Calculated properties

Meep, on r²SCAN+rVV10 gives GeSb<sub>4</sub>S<sub>4</sub> (#164) (gap: HSE06, wavelength: 193, period: 100, width: 30, height: 150) a wire-grid PER at 193 nm of 8.5 dB and a pass-axis transmittance of the wire grid at 193 nm of 24 %.
Meep, on r²SCAN predicts that RhTi<sub>3</sub>S<sub>6</sub> (#148) has a wire-grid PER at 193 nm of 19.6 dB and a pass-axis transmittance of the wire grid at 193 nm of 28 %.
Meep, on r²SCAN+rVV10 gives La<sub>3</sub>Bi<sub>2</sub>Se (#164) a wire-grid PER at 193 nm of 18.8 dB and a pass-axis transmittance of the wire grid at 193 nm of 30 %.
Meep, on r²SCAN predicts that alpha-Sr<sub>2</sub>VO<sub>4</sub> has a wire-grid PER at 193 nm of 19.0 dB and a pass-axis transmittance of the wire grid at 193 nm of 39 %.